First-principles data

compound	space group	system	theory	volume per atom [Å³/atom]
B3 beryllium sulfide	-	(001) biaxial strain, ε = +1.5%	DFT (r2SCAN)	14.7
orthorhombic Mg2NiO3	Immm	-	MACE-MPA-0 (machine-learned potential)	9.6
rhombohedral Pb3Se4Sn2Te	R3m	-	hybrid DFT (HSE06)	29.6
monoclinic C2LiS2	C2/m	-	MACE-MPA-0 (machine-learned potential)	19.7
chalcopyrite CuGaTe2	I-42d	-	PBEsol+D3(BJ)	25.9
Mg2Si2GeO8	C2	-	r2SCAN+D3(BJ)-ATM	9.3
SrCaRh3Zn	R3m	-	SG4	18.0
tetragonal Cd4GaZn	P4/mmm	-	SevenNet-0 (machine-learned potential)	21.3
orthorhombic ordered Zn0.5Cd0.5Te	Pmc21	-	DFT (LDA)	30.4
hexagonal InSe2Ta	P-6m2	-	DFT (PBEsol)	23.0
trigonal ordered Sn0.75Si0.25O2	P3	-	DFT (PBEsol)	21.4
CaLaCu	Cmcm	-	r2SCAN+rVV10	30.4